First-principles data

Calculations on an Al_Hf center in orthorhombic HfZrO4 (Cmmm, No. 65) with DD-RSH-CAM (remark: this method missed its lab check on levels) yield a 0–0 transition energy for electron capture starting from charge state 0 of 4.82 eV, a relaxation energy E_rel (electron capture, initial charge 0) of 1.75 eV, a mean phonon energy ħω for electron capture at q = 0 of 53 meV, a lower bound on the HR factor for electron capture at charge 0 of 33.0, a classical activation energy for non-radiative electron capture by a centre of charge 0 of 1.34 eV and a PL band maximum ħω_max for radiative capture of a CBM electron in charge state 0 of 3.07 eV.
Calculations on a Zn_i center in alpha-Si3N4 with DD-RSH-CAM (remark: a lower state may be missing; this method missed its lab check on levels) yield a 0–0 transition energy for electron capture starting from charge state +2 of 3.72 eV, a relaxation energy E_rel (electron capture, initial charge +2) of 1.07 eV, a mean phonon energy ħω for electron capture at q = +2 of 68 meV, a lower bound on the HR factor for electron capture at charge +2 of 15.8, a classical activation energy for non-radiative electron capture by a centre of charge +2 of 1.63 eV and a PL band maximum ħω_max for radiative capture of a CBM electron in charge state +2 of 2.64 eV.
With DD-RSH-CAM, we obtain for an Y_Al center in α-AlF3 a 0–0 transition energy for electron capture starting from charge state +1 of 12.14 eV, a relaxation energy E_rel (electron capture, initial charge +1) of 2.72 eV, a mean phonon energy ħω for electron capture at q = +1 of 57 meV, a lower bound on the HR factor for electron capture at charge +1 of 48.0, a classical activation energy for non-radiative electron capture by a centre of charge +1 of 8.16 eV and a PL band maximum ħω_max for radiative capture of a CBM electron in charge state +1 of 9.42 eV.
With DD-RSH-CAM, we obtain for a Ni_i center in t-ZrO2 (remark: a lower state may be missing; this method missed its lab check on levels) a zero-phonon line for hole capture in charge state +1 of 5.24 eV, a relaxation energy for hole capture in charge state +1 of 1.47 eV, a mean phonon energy of the q → q + 1 hole-capture transition with q = +1 of 57 meV, a lower bound on the Huang–Rhys factor S for hole capture in charge state +1 of 26.0, a ΔEb (classical, nonradiative hole capture, q = +1) of 2.42 eV and a PL band maximum ħω_max for radiative capture of a VBM hole in charge state +1 of 3.77 eV.
With r2SCAN with HSE06 band edges, we obtain for Mo on Al's site in wurtzite AlN (P63mc) a 0–0 transition energy for electron capture starting from charge state +2 of 3.80 eV, a relaxation energy E_rel (electron capture, initial charge +2) of 0.76 eV, a mean phonon energy ħω for electron capture at q = +2 of 96 meV, a lower bound on the HR factor for electron capture at charge +2 of 7.9, a classical activation energy for non-radiative electron capture by a centre of charge +2 of 3.02 eV and a full width at half maximum of the emission band at 300 K for electron capture at charge +2 of 0.65 eV.
With DD-RSH-CAM, we obtain for a W_Ga center in GaN a 0–0 transition energy for electron capture starting from charge state +3 of 1.84 eV, a relaxation energy E_rel (electron capture, initial charge +3) of 0.60 eV, a mean phonon energy ħω for electron capture at q = +3 of 93 meV, a lower bound on the HR factor for electron capture at charge +3 of 6.5, a classical activation energy for non-radiative electron capture by a centre of charge +3 of 0.63 eV and a PL band maximum ħω_max for radiative capture of a CBM electron in charge state +3 of 1.24 eV.
With r2SCAN with HSE06 band edges, we obtain for a P_i center in bromellite (BeO) (remark: a lower state may be missing) a 0–0 transition energy for electron capture starting from charge state +1 of 5.29 eV, a relaxation energy E_rel (electron capture, initial charge +1) of 3.78 eV, a mean phonon energy ħω for electron capture at q = +1 of 63 meV, a lower bound on the HR factor for electron capture at charge +1 of 60.1, a classical activation energy for non-radiative electron capture by a centre of charge +1 of 0.15 eV and a full width at half maximum of the emission band at 300 K for electron capture at charge +1 of 1.25 eV.
Calculations on a W_i center in zinc-blende GeSi (F-43m, No. 216) with HSE06 hybrid DFT (remark: a lower state may be missing; this method missed its lab check on levels) yield a 0–0 transition energy for electron capture starting from charge state +1 of 0.78 eV, a relaxation energy E_rel (electron capture, initial charge +1) of 0.10 eV, a mean phonon energy ħω for electron capture at q = +1 of 31 meV, a lower bound on the HR factor for electron capture at charge +1 of 3.2, a classical activation energy for non-radiative electron capture by a centre of charge +1 of 1.20 eV and a PL band maximum ħω_max for radiative capture of a CBM electron in charge state +1 of 0.68 eV.
Calculations on interstitial Ti in 2H-WSe2 (P63/mmc) with r2SCAN+rVV10 with HSE06 band edges (remark: a lower state may be missing) yield a zero-phonon line for hole capture in charge state +1 of 0.90 eV, a relaxation energy for hole capture in charge state +1 of 0.05 eV and a luminescence band width at 300 K for capture of a hole by the defect with charge +1 of 0.13 eV.
Calculations on a C_i center in baddeleyite-type HfO2 with r2SCAN with HSE06 band edges (remark: a lower state may be missing; a charge may not be stable) yield a zero-phonon line for hole capture in charge state +1 of 3.32 eV, a relaxation energy for hole capture in charge state +1 of 1.50 eV, a mean phonon energy of the q → q + 1 hole-capture transition with q = +1 of 76 meV, a lower bound on the Huang–Rhys factor S for hole capture in charge state +1 of 19.7, a ΔEb (classical, nonradiative hole capture, q = +1) of 0.55 eV and a luminescence band width at 300 K for capture of a hole by the defect with charge +1 of 0.84 eV.
Calculations on a Cr_i center in h-BN with r2SCAN+rVV10 with HSE06 band edges (remark: a lower state may be missing; an unsure finite-size correction) yield a 0–0 transition energy for electron capture starting from charge state +2 of 4.08 eV, a relaxation energy E_rel (electron capture, initial charge +2) of 0.82 eV, a mean phonon energy ħω for electron capture at q = +2 of 86 meV, a classical activation energy for non-radiative electron capture by a centre of charge +2 of 3.22 eV and a full width at half maximum of the emission band at 300 K for electron capture at charge +2 of 0.65 eV.
With DD-RSH-CAM, we obtain for a Sn_Cd center in cadmoselite (CdSe) (remark: a charge may not be stable) a zero-phonon line for hole capture in charge state +1 of 1.38 eV, a relaxation energy for hole capture in charge state +1 of 0.51 eV, a mean phonon energy of the q → q + 1 hole-capture transition with q = +1 of 21 meV, a lower bound on the Huang–Rhys factor S for hole capture in charge state +1 of 24.6, a ΔEb (classical, nonradiative hole capture, q = +1) of 0.37 eV and a PL band maximum ħω_max for radiative capture of a VBM hole in charge state +1 of 0.87 eV.